First-principles data

HSE06 run on chalcopyrite CdSnAs2 (space group I-42d), (110) surface, 4.3 Å film finished: theoretical band-gap energy = 1.68 eV; vs experiment: bulk CdSnAs2 (chalcopyrite, I-42d): band gap 0.26 eV (0 K)